At the r2SCAN meta-GGA level, O vacancy decorated with 2 F atoms near the amorphous HfO2/amorphous In2O3 interface (distance from interface 1 into the amorphous HfO2: 2.0 Å) (remark: one site in one model; a lower state of another sort isn't counted; a lower structure may be missing; not checked against measurements) shows a BE (positive if bound) vs. 2 separate interstitial F 5.1 Å into a-HfO2, EF set at the a-In2O3 VBM of 3.54 eV.